Compound & Space group & System & Method & Remark & Result \\
\hline
WC-type NbN & P$\bar{6}$m2, No. 187 & Nb-site Sb, substituted fraction x = 1/18 & DFT (PBEsol) & - & ΔE$_{sub}$ 5.30 eV \\
TaHfSi & I4/mmm, No. 139 & - & MACE-MPA-0 (machine-learned potential) & - & mean atomic volume 17.7 A^3/atom \\
Sr$_{4}$SbBr$_{5}$ & C2/m, No. 12 & neutral Sb antisite on the Br site (site 2 of 3), cell size N$_{atoms}$ = 30 & r²SCAN0 & - & calculated widest DOS gap near the Fermi level E$_{F}$ 2.356 eV; calculated highest occupied to lowest unoccupied eigenvalue gap 2.356 eV \\
L12 Mn$_{3}$Sb & Pm$\bar{3}$m, No. 221 & - & DFT (PBEsol) & - & mean atomic volume 13.3 A^3/atom \\
Sc$_{3}$Y$_{2}$SiTe$_{5}$ & C2/m, No. 12 & - & HSE06 hybrid DFT & - & electronic density of states near the Fermi level (within about 0.4 eV) 0.245 states/eV per atom \\
GaAlAu$_{4}$Y$_{6}$ & I4/mmm, No. 139 & - & HSE12+SOC & - & electronic density of states near the Fermi level (within about 0.4 eV) 0.386 states/eV per atom; mixing enthalpy with respect to P4/mmm Y$_{3}$Au$_{2}$Al and P4/mmm Y$_{3}$Au$_{2}$Ga 2.494 meV/atom \\
ZnTiNb2O8 & P2 & In substituting for Zn, 1 in 4 & vdW-DF-C09 & doubtful & net spin magnetization integrated over the cell 0.439 μ_B; highest spin magnetic moment among all atomic sites 0.067 μ_B \\
ordered Cs$_{0.5}$Rb$_{0.5}$S & Imm2, No. 44 & - & r2SCAN meta-GGA & - & lattice parameter along the a axis 5.092 Å; unit-cell edge length b 7.242 Å; unit-cell edge length c 8.791 Å \\
K$_{2}$CsOCl & P4/mbm, No. 127 & - & MACE-MPA-0+D3(BJ) (machine-learned potential) & - & mean atomic volume 29.4 A^3/atom \\
(110) Pt$_{3}$RuY$_{4}$ surface & P4/mmm, No. 123 & slab thickness = 9.7 Å & r2SCAN meta-GGA & - & γ$_{surf}$ 1.29 J/m² \\
Ga$_{3}$AuSc$_{2}$ & P3m1, No. 156 & neutral interstitial Sc, 36-atom supercell, referenced to the pure elements & r2SCAN meta-GGA & - & defect formation enthalpy ΔH$_{f}$ 2.26 eV \\
Cd$_{3}$Mg$_{2}$STe$_{4}$ & Cm, No. 8 & Mg-site Sb, substituted fraction x = 1/6 & SOGGA & doubtful: it includes the strain energy of another functional's geometry & ΔE$_{sub}$ 3.10 eV \\
(010) InPdPt surface & C2/m, No. 12 & slab thickness = 6.2 Å & r²SCAN+SOC & - & electron work function 4.65 eV \\
GaIr$_{2}$Mn$_{2}$Ti$_{2}$Si & P$\bar{4}$m2, No. 115 & Si-site Sn, substituted fraction x = 1/4 & DFT (PBEsol) & - & electronic density of states near the Fermi level (within about 0.4 eV) 0.733 states/eV per atom; spin polarization near the Fermi level -38.87 %; net spin magnetization integrated over the cell 3.123 μ_B; highest spin magnetic moment among all atomic sites 0.522 μ_B \\
Sn$_{3}$Zn$_{5}$Sr$_{2}$ & Cmm2, No. 35 & Sr-site Ba (next to 4 Sn and 12 Zn), substituted fraction x = 1/6 & BEEF-vdW & doubtful: it includes the strain energy of another functional's geometry & ΔE$_{sub}$ -0.18 eV \\
InZr$_{3}$C & Pm$\bar{3}$m, No. 221 & - & DFT (PBEsol) & - & electronic density of states near the Fermi level (within about 0.4 eV) 0.528 states/eV per atom \\